crystal & space group & case & functional & result \\
\hline
AgPdYCa & F-43m & - & TPSS & near-Fermi-level density of states (DOS, window half-width ≈ 0.2 eV) 0.642 states/eV per atom; average Fermi velocity 6.243 10⁵ m/s \\
SnTe2 & R-3m & on the lattice of ZrTe2 & SCAN+rVV10 & near-Fermi-level density of states (DOS, window half-width ≈ 0.2 eV) 0.483 states/eV per atom \\
GaPd2La & R-3m & lattice fixed to that of LaPd2Sn & optB86b-vdW & near-Fermi-level density of states (DOS, window half-width ≈ 0.2 eV) 0.545 states/eV per atom; average Fermi velocity 5.522 10⁵ m/s \\
CoZr5 & P4/mmm & +1.5% [100]/[001] shear strain & GGA-PBEsol & near-Fermi-level density of states (DOS, window half-width ≈ 0.2 eV) 1.087 states/eV per atom; strain energy 0.660 meV/atom; shearing stress (τ) 0.704 GPa \\